| compound | case | method | remark | mean defect scattering rate of 2 THz phonons [ns⁻¹] | mean defect scattering rate of 3 THz phonons [ns⁻¹] | mean defect scattering rate of 4 THz phonons [ns⁻¹] | mean defect scattering rate of 6 THz phonons [ns⁻¹] | mean defect scattering rate of 8 THz phonons [ns⁻¹] | mean defect scattering rate of 12 THz phonons [ns⁻¹] |
|---|---|---|---|---|---|---|---|---|---|
| β-silicon carbide | Ir_Si, charge state +1, free-carrier scattering neglected, defect concentration 1 × 10²⁰ cm⁻³ | HSE06 (partly with r²SCAN force constants) + T-matrix and Boltzmann transport | the same calculation in r2SCAN missed its lab check on dopants that give free carriers; the defect's scattering is probably a little low; from a small supercell, whose images affect the defect strongly | 4.8 | 170 | 440 | 63 | 67 | 79 |